Crystal  Case  Method  Remark  Pt–V pair migration energy along [-101] (Cu sites) [eV]  Pt–V pair migration energy along [1-21] (Cu sites) [eV]
diffusion of Pt in the plane of the coincidence interface of Cu(111) with Si-terminated 3C-SiC(111)  13:9 surface unit cells, twist angle 13.9°, in-plane strain in SiC of -1.4% and -1.4%  RPBE  the same calculation in r2SCAN missed its lab check; an idealized interface  1.00  1.00